r2SCAN predicts that the (001) surface plane of gadolinium tungsten oxide Gd<sub>2</sub>WO<sub>6</sub> [P2<sub>1</sub>2<sub>1</sub>2<sub>1</sub>] (O-terminated, with O, O and W beneath) has a height of occupied surface states above the valence-band maximum (VBM) of 0.55 eV and an azimuthally averaged tensile surface stress of 0.3 N/m.
PBE0 gives the (Cl<sub>O</sub> + Mg<sub>Ga</sub>) complex in β-Ga<sub>2</sub>O<sub>3</sub> [C2/m] an E<sub>b</sub> ((Cl<sub>O</sub>-Mg<sub>Ga</sub>)<sup>+</sup> from Cl<sub>O</sub><sup>+</sup> + Mg<sub>Ga</sub><sup>0</sup>, isolated defects minus complex) of 0.35 eV and an E<sub>b</sub> ((Cl<sub>O</sub>-Mg<sub>Ga</sub>)<sup>0</sup> from Cl<sub>O</sub><sup>+</sup> + Mg<sub>Ga</sub><sup>-</sup>, isolated defects minus complex) of 0.66 eV.
r2SCAN with HSE06 band edges gives the v<sub>Ta</sub> defect in strontium indium tantalum oxide Sr<sub>2</sub>InTaO<sub>6</sub> [C2/m] (remark: further charges may be stable) a no. of unpaired electrons for defect charge +3 of 0.00, a no. of unpaired electrons for defect charge +1 of 0.00, a no. of unpaired electrons for defect charge -1 of 0.00, a no. of unpaired electrons for defect charge -3 of 0.00, a no. of unpaired electrons for defect charge -4 of 1 and a no. of unpaired electrons for defect charge -5 of 0.00.
r2SCAN gives a disordered solid solution of RhInGa (Ga content 26.7%) [Pm-3m] a formation energy of -0.55 eV per atom.
r2SCAN+rVV10 with HSE06 band edges gives the Se<sub>i</sub> defect in magnesium aluminum selenide Mg<sub>2</sub>Al<sub>2</sub>Se<sub>5</sub> [P-3m1] a (2+/+) defect level above the top of the valence band of 0.27 eV, a (2+/+) defect level below the bottom of the conduction band of 1.86 eV, a (+/0) defect level above the top of the valence band of 0.82 eV, a (+/0) defect level below the bottom of the conduction band of 1.31 eV, a (−/2−) defect level above the top of the valence band of 1.40 eV and a (−/2−) defect level below the bottom of the conduction band of 0.73 eV.
r2SCAN gives the (Te<sub>As</sub> + v<sub>Ga</sub>) complex in CuAu-I ordered In<sub>0.5</sub>Ga<sub>0.5</sub>As [P-4m2] (atomically ordered alloy) a (−/2−) defect level above the top of the valence band of 0.23 eV.
HSE06 predicts that Cd<sub>2</sub>P<sub>2</sub>Se<sub>6</sub> [R-3] has a computed E<sub>g</sub> (monolayer) of 2.37 eV.
r2SCAN+rVV10 with HSE06 band edges predicts that the Sr<sub>Ag</sub> defect in SnHgAg<sub>2</sub>Te<sub>2</sub>S<sub>2</sub> [C2] has a (+/0) defect level above the top of the valence band of 0.65 eV and a (+/0) defect level below the bottom of the conduction band of 0.01 eV.
r2SCAN with HSE06 band edges gives the N<sub>O</sub> defect in TiO<sub>2</sub>-II [Pbcn] (remark: further charges may be stable) a no. of unpaired electrons for defect charge +3 of 2, a no. of unpaired electrons for defect charge +1 of 0.00 and a no. of unpaired electrons for defect charge -1 of 0.00.
r2SCAN predicts that the (103) surface of Cu2BeSnS4 [I-42m] (ending in half a plane of Cu over S) has a surface energy averaged over both terminations of 0.62 J/m² and an average of the principal surface stresses (mean of both faces, tension positive) of 0.2 N/m.
r2SCAN+rVV10 with HSE06 band edges predicts that the Mg<sub>Cu</sub> defect in SnCdCuAgSe<sub>4</sub> [I-4] (under the most favorable growth conditions for the defect) has an E<sub>f</sub>(q = +1, E<sub>F</sub> = E<sub>VBM</sub>) of -0.16 eV and an E<sub>f</sub>(q = 0, E<sub>F</sub> = E<sub>VBM</sub>) of 0.45 eV.
r2SCAN+rVV10 with HSE06 band edges gives the Sm<sub>Zn</sub> defect in ordered Mg<sub>0.5</sub>Zn<sub>0.5</sub>Te [I-42d] (under the most favorable growth conditions for the defect) (remark: further charges may be stable) an E<sub>f</sub>(q = +1, E<sub>F</sub> = E<sub>VBM</sub>) of 0.17 eV, an E<sub>f</sub>(q = 0, E<sub>F</sub> = E<sub>VBM</sub>) of 2.42 eV, an E<sub>f</sub>(q = -1, E<sub>F</sub> = E<sub>VBM</sub>) of 5.43 eV and an E<sub>f</sub>(q = -2, E<sub>F</sub> = E<sub>VBM</sub>) of 8.64 eV.